DFT results

ωB97M-V//r²SCAN+rVV10 predicts that the reaction O-H* + HfCp2Cl2 → O-Hf(C5H5)Cl2* + CpH (HfCp2Cl2 = dichlorobis(cyclopentadienyl)hafnium) at a full inhibitor layer of acetic acid (bound by AcOH + OH* → C2H3O2* + H2O; 3.4 per nm²) on amorphous SiO<sub>2</sub> with 4.1 OH per 100 Å² of surface (A = 1.45 nm² per cell) (remark: not checked against measurements; a spectator ligand has slipped on or left its metal; one patch of a glass that a learned potential made; the slab has a lower form) has a saddle-point energy relative to the isolated reactants of 2.67 eV, a ΔE‡ (from the adsorbed state) of 3.73 eV, an increase in TS energy caused by the inhibitor, relative to the uninhibited surface, each at its best site of 2.48 eV and a reaction energy with the products still adsorbed, referenced to the separated reactants of 1.39 eV.
rev-vdW-DF2//r²SCAN+rVV10 predicts that the reaction Ru(tmm)(CO)3 → Ru(tmm)(CO)2* + CO (Ru(tmm)(CO)3 = tricarbonyl(trimethylenemethane)ruthenium) at a full inhibitor layer of trimethoxy(propyl)silane (bound by Si(nPr)(OMe)3 + H* → SiC5H13O2* + CH4O; 2.5 per nm²), less one molecule per cell, on amorphous HfO<sub>2</sub> with 6.7 OH per 100 Å² of surface (A = 1.19 nm² per cell) (remark: not checked against measurements; one patch of a glass that a learned potential made) has a saddle-point energy relative to the isolated reactants of 1.57 eV, a ΔE‡ (from the adsorbed state) of 2.18 eV, an increase in TS energy caused by the inhibitor, relative to the uninhibited surface, each at its best site of 0.68 eV, a reaction energy with the products still adsorbed, referenced to the separated reactants of 1.28 eV and a ΔE<sub>rxn</sub> (separated reactants → separated products) of 1.41 eV.
rev-vdW-DF2//r²SCAN+rVV10 gives the reaction MoCl5 → MoCl4* + Cl* at a full inhibitor layer of acetylacetone (enol) (bound by Hacac → C5H7O2* + ½ H2; 3.4 per nm²), less one molecule per cell, on bare TiN(100) surface (A = 1.78 nm² per cell) (remark: not checked against measurements; an unconfirmed saddle) a saddle-point energy relative to the isolated reactants of -2.22 eV, a ΔE‡ (from the adsorbed state) of 0.33 eV and an increase in TS energy caused by the inhibitor, relative to the uninhibited surface, each at its best site of 2.61 eV.
r²SCAN+rVV10 predicts that the reaction Zn-O + H2O → Zn-OH + H-O of one molecule with one Zn-O bond in amorphous Zn2SiO4 (at one 1.96 Å bond picked as typical, with the attacked Zn bonded to 4 O, and the leaving O to 1 Si and 2 Zn at angles of 113° and 121° to the bond) (remark: barely checked against measurements; a learned potential made the glass; other bonds change too; probably about 0.2 eV too low, to judge by coupled cluster on molecules; the search is unsure in glasses with a metal) has a transition-state energy relative to the gas-phase molecule and pristine glass of 0.69 eV and an E<sub>act</sub> with respect to the molecule's most favorable state next to the bond of 1.10 eV.
r²SCAN+rVV10 predicts that the reaction Ru(tmm)(CO)3 → Ru(tmm)(CO)2* + CO* (Ru(tmm)(CO)3 = tricarbonyl(trimethylenemethane)ruthenium) at a full inhibitor layer of (dimethylamino)trimethylsilane (bound by SiMe3(NMe2) → SiC5H14N* + ½ H2; 1.9 per nm²) on bare Ru(0001) surface (A = 1.57 nm² per cell) (remark: not checked against measurements; the inhibitors move aside, over an unknown barrier; the top may be a constrained point on the way into the layer) has a saddle-point energy relative to the isolated reactants of 0.61 eV and an increase in TS energy caused by the inhibitor, relative to the uninhibited surface, each at its best site of 4.55 eV.
r²SCAN+rVV10 predicts that the reaction Si-H + HF → Si-F + H2 of one molecule with one Si-H bond in hydrogenated amorphous SiC with 42 atomic percent hydrogen (simulated as Si<sub>40</sub>C<sub>44</sub>H<sub>60</sub>) (one typical 1.48 Å Si–H bond, bonded neighbours: 1 H and 3 C for the target Si, 1 Si for the outgoing H) (remark: barely checked against measurements; the glass is a bond-switching model; probably about 0.2 eV too low, to judge by coupled cluster on molecules) has a transition-state energy relative to the gas-phase molecule and pristine glass of 1.45 eV and an E<sub>act</sub> with respect to the molecule's most favorable state next to the bond of 1.81 eV.
rev-vdW-DF2//r²SCAN+rVV10 gives the reaction Hf(OiPr)4 → Hf(OiPr)3* + OiPr* (Hf(OiPr)4 = tetraisopropoxohafnium) at a full inhibitor layer of bis(dimethylamino)dimethylsilane (bound by SiMe2(NMe2)2 → SiC4H12N* + C2H6N*; 1.3 per nm²) on bare W(110) (1.48 nm² cell) (remark: not checked against measurements; from a constrained structure, not a true saddle; the inhibitors move aside, over an unknown barrier) a saddle-point energy relative to the isolated reactants of 1.76 eV, a ΔE‡ (from the adsorbed state) of 2.57 eV and an increase in TS energy caused by the inhibitor, relative to the uninhibited surface, each at its best site of 4.66 eV.
r²SCAN+rVV10 gives the reaction [C5H4N]* + Hf(NMe2)4 → NMe2* + [C5H4N]Hf(NMe2)3* (Hf(NMe2)4 = tetrakis(dimethylamido)hafnium) at a full inhibitor layer of pyridine (bound by pyridine → C5H4N* + ½ H2; 4.7 per nm²) on bare Cu(111) surface (A = 1.48 nm² per cell) (remark: not checked against measurements; a surface atom is drawn up, over an unknown barrier; from a constrained structure, not a true saddle) a saddle-point energy relative to the isolated reactants of 2.30 eV and a ΔE‡ (from the adsorbed state) of 2.95 eV.
rev-vdW-DF2//r²SCAN+rVV10 gives the reaction [C2H3O2]* + MoCl5 → Cl* + [C2H3O2]MoCl4* at a full inhibitor layer of acetic acid (bound by AcOH + OH* → C2H3O2* + H2O; 5.7 per nm²) on wz-CoO(0001) with 5.7 bridging OH nm⁻², as a model of the native oxide on cobalt (A = 1.40 nm² per cell) (remark: not checked against measurements; from a constrained structure, not a true saddle; its electronic state is in doubt; this method nearly closes the oxide's gap) a saddle-point energy relative to the isolated reactants of 0.16 eV.
HSE06-D3(BJ)//r²SCAN+rVV10 predicts that the reaction Ru(EtCp)* + H2 → RuH(EtCp)* + H* (with that H on an atom that held the fragment) on a-Ta<sub>2</sub>O<sub>5</sub> (4.7 OH/nm²) after the reaction O-H* + Ru(EtCp)2 → O-Ru(EtCp)* + EtCpH (A = 1.27 nm² per cell) (remark: not checked against measurements; one patch of a glass that a learned potential made; the slab has a lower form) has a saddle-point energy relative to the isolated reactants of 0.74 eV and a reaction energy with the products still adsorbed, referenced to the separated reactants of 0.18 eV.
r²SCAN+rVV10 predicts that the reaction B-O + H2O → B-OH + H-O of one molecule with one B-O bond in amorphous Si<sub>28</sub>B<sub>6</sub>P<sub>4</sub>O<sub>75</sub> (BPSG, 3 B : 2 P : 14 Si) (for cleavage of one 1.36 Å bond chosen for its low final-state energy, with attack on B bound to 3 O and the leaving O bridging 1 B and 1 Si at 149°) (remark: barely checked against measurements; the glass is a bond-switching model; probably about 0.2 eV too low, to judge by coupled cluster on molecules) has a transition-state energy relative to the gas-phase molecule and pristine glass of 0.62 eV and an E<sub>act</sub> with respect to the molecule's most favorable state next to the bond of 1.23 eV.
HSE06-D3(BJ)//r²SCAN+rVV10 gives the reaction [C5H7O2]* + WCl5 → Cl* + [C5H7O2]WCl4 at a full inhibitor layer of acetylacetone (enol) (bound by Hacac + OH* → C5H7O2* + H2O; 3.6 per nm²) on amorphous Al2O3 with 7.2 OH per nm² (1.11 nm² cell) (remark: not checked against measurements; from a constrained structure, not a true saddle; one patch of a glass that a learned potential made; the slab has a lower form; the true top may be higher) a saddle-point energy relative to the isolated reactants of 2.47 eV and a ΔE‡ (from the adsorbed state) of 3.21 eV.